{"formula": "chalcostibite copper antimony disulphide", "xc": "DFT-LDA", "hole effective mass (harmonic mean over directions) [mₑ]": 3.126}
{"formula": "IrRu₃", "sg": "P6₃/mmc, No. 194", "case": "Cu substitutional on Ru, 1 of 18 replaced", "xc": "r2SCAN meta-GGA", "energy of substitution [eV]": 0.90}
{"formula": "Al₄Ga₃AuBa₂", "sg": "P4̄m2, No. 115", "xc": "rMS-RPBEl", "near-Fermi-level density of states (DOS, window half-width ≈ 0.4 eV) [states/eV per atom]": 0.342}
{"formula": "Zn₂RbCsP₂ (112̄0)", "sg": "P3̄m1, No. 164", "case": "10.2 Å thick film", "xc": "PET-OMAD-S (machine-learned potential)", "surface energy [J/m2]": 0.43}